With r2SCAN, we obtain for neutral magnesium on the nickel site in NiMgF5 (C2/c) (cell size N_atoms = 28) (remark: not the ground state) a net μ_spin per cell of 2 μB and a maximum spin magnetic moment on a single atom of 0.666 μB. Calculations on a neutral vacant manganese site in Mn2SCl2 (C2/m) (cell size N_atoms = 30) with rVV10 yield a net μ_spin per cell of 3 μB and a maximum spin magnetic moment on a single atom of 4.311 μB. With r2SCAN+rVV10, we obtain for tin substituting for antimony in Al2PSb (I-42d) (1-in-16 replacement) a net μ_spin per cell of 1 μB and a maximum spin magnetic moment on a single atom of 0.163 μB. With r2SCAN, we obtain for ruthenium substituting for aluminum in Al2ZnO4 spinel (1-in-8 replacement) a net μ_spin per cell of 1 μB and a maximum spin magnetic moment on a single atom of 0.722 μB.